Simulation summary

crystal & space group & system & functional & result \\
\hline
CoGaGe & Pnma & - & DFT-PBEsol & volume 14.4 Å³/atom \\
NbNi & Pmma & -1.2% [001] uniaxial strain & PET-OMat-S (machine-learned potential) & energy relative to the unstrained cell 1.184 meV/atom; uniaxial stress, positive in tension -2.083 GPa \\
Hf$_4$VCrN$_4$ & Cm & - & MACE-MPA-0 (machine-learned potential) & lowest optical phonon at the zone centre (negative if imaginary) 90.08 cm⁻¹ \\
Nb$_3$TeCl$_7$ & P3m1 & - & r2SCAN+D3(BJ) & mean electron effective mass 1.97 m_e \\
V$_2$MoSn & Ama2 & ε$_{biax}$ = -1.5% in the (010) plane & PET-OMat-S (machine-learned potential) & volume 15.5 Å³/atom \\
Y2Al3Si2 & C2/m & -3.6% biaxial strain in the (100) plane, other dimensions held & DFT-r2SCAN & mean distance to the nearest neighbour 2.584 Å; shortest distance from Si to its first shell of neighbours 2.344 Å; longest distance from Si to its first shell of neighbours 2.950 Å \\
Cs$_2$FeBrF$_6$ & I4/mmm & ↑↓↑↓ spin stacking of (101) planes & PBEsol+SOC & largest spin moment on one atom 4.074 μB; largest orbital moment on one atom, in size 0.017 μB \\
TlNiGaF$_6$ & P312 & - & PBEsol+SOC & net magnetic moment 0.22 μB/atom \\
PtSn & Pm$\bar{3}$m & - & DFT (LDA) & density of states within about 0.2 eV of the Fermi level 0.522 states/eV per atom; mean Fermi velocity 7.462 10⁵ m/s \\
BiInSb$_2$Te$_6$ & Imm2 & - & DFT-r2SCAN & longest distance from In to its first shell of neighbours 3.221 Å \\
NbPt3 & Pm-3m & +1.5% uniaxial strain along [001] & MACE-MPA-0 (machine-learned potential) & energy relative to the unstrained cell 2.003 meV/atom; uniaxial stress, positive in tension 2.660 GPa \\
Zr$_3$WSe$_6$ & R$\bar{3}$ & - & DFT-r2SCAN & calculated band gap 0.00 eV \\